Within transition-state theory on r²SCAN+rVV10, the reaction C2H5S* → C2H5* + S* at a full inhibitor layer of diethyl sulfide (bound by Et2S → C2H5S* + C2H5*; 2.7 per nm²) on clean (110) facet of W (simulation cell cross-section 1.48 nm²) (remark: this method missed its lab check on layers' densities and losses; the loss may only thin the layer; the product can fall back, so it assumes a further step that takes 1 s; the products may lie far above their lowest places; with estimated vibrations) is found to have a log10 of the net rate per site in s⁻¹, ignoring competing reactions (250 °C) of 9.3, a log10 of the net rate per site in s⁻¹, ignoring competing reactions (350 °C) of 7.8 and a log10 of the net rate per site in s⁻¹, ignoring competing reactions (450 °C) of 6.6.
The reaction LaCp3 → C15H14La* + H* (by C-H scission, on the surface's metal atoms; LaCp3 = tris(cyclopentadienyl)lanthanum) at a full inhibitor layer of aniline (bound by aniline → C6H6N* + ½ H2; 4.5 per nm²), less one molecule per cell, on clean TiN(100) surface (A = 1.78 nm², P = 10 Pa) was studied in transition-state theory on rev-vdW-DF2//r²SCAN+rVV10 (remark: not checked against measurements; other bonds change too; with estimated vibrations), where its log10 of the reverse rate constant in s⁻¹ (250 °C) equals 12.8.
The reaction O-H* + Ru(tmm)(CO)3 → O-Ru(CO)3(tmm·H)* (Ru(tmm)(CO)3 = tricarbonyl(trimethylenemethane)ruthenium) at a full inhibitor layer of (dimethylamino)trimethylsilane (bound by SiMe3(NMe2) + H* → SiC3H9* + C2H7N; 2.5 per nm²) on α-cristobalite SiO2(101) with 4.9 single silanols per nm² (1.63 nm² cell, gas at 10 Pa) was studied in transition-state theory on rev-vdW-DF2//r²SCAN+rVV10 (remark: not checked against measurements; from a constrained structure, not a true saddle; with estimated vibrations), where its Arrhenius activation energy of the reaction from the adsorbed state (250 °C) equals 2.36 eV, its log10 of the rate constant of the reaction from the adsorbed state in s⁻¹ (250 °C) equals -10.3, its log10 of the reverse rate constant in s⁻¹ (250 °C) equals 5.5 and its log10 of the forward rate per site in s⁻¹, ignoring the reverse reaction (250 °C) equals -20.9.
Tricarbonyl(trimethylenemethane)ruthenium adsorbed on a full inhibitor layer of (dimethylamino)trimethylsilane (bound by SiMe3(NMe2) → SiC3H9* + C2H6N*; 0.8 per nm²) on bare a-HfO2 (simulation cell cross-section 1.19 nm²) was studied in r²SCAN+rVV10 (remark: not checked against measurements; one patch of a glass that a learned potential made), where its molecular adsorption energy (negative if bound) equals -1.03 eV.
Within transition-state theory on r²SCAN+rVV10, the reaction Ru(tmm)(CO)3 → Ru(tmm)(CO)2* + CO* (Ru(tmm)(CO)3 = tricarbonyl(trimethylenemethane)ruthenium) at a full inhibitor layer of 1,2-ethanedithiol (bound by ethanedithiol → C2H5S2* + ½ H2; 3.2 per nm²), less one molecule per cell, on clean (0001) facet of Ru (A = 1.57 nm², P = 10 Pa) (remark: not checked against measurements; an unconfirmed saddle; other bonds change too; the product can fall back, so it assumes a further step that takes 1 s; with estimated vibrations) is found to have a log10 of the net rate per site in s⁻¹, ignoring competing reactions (150 °C) of -5.8, a log10 of the net rate per site in s⁻¹, ignoring competing reactions (250 °C) of -4.7 and a log10 of the net rate per site in s⁻¹, ignoring competing reactions (350 °C) of -3.9.
The reaction Ru(EtCp)(dmpd) → C14H19Ru* + H* (by C-H scission; Ru(EtCp)(dmpd) = (2,4-dimethylpentadienyl)(ethylcyclopentadienyl)ruthenium) at a full inhibitor layer of aniline (bound by aniline → C6H6N* + ½ H2; 5.4 per nm²), less one molecule per cell, on clean (111) facet of Cu (A = 1.48 nm², P = 10 Pa) was studied in transition-state theory on optB88-vdW//r²SCAN+rVV10 (remark: not checked against measurements; a structure isn't fully relaxed; a surface atom is drawn up, over an unknown barrier; from a constrained structure, not a true saddle; with estimated vibrations), where its Arrhenius activation energy of the reaction from the adsorbed state (250 °C) equals 2.89 eV, its log10 of the rate constant of the reaction from the adsorbed state in s⁻¹ (250 °C) equals -13.8 and its log10 of the reaction probability per collision (250 °C) equals -25.9.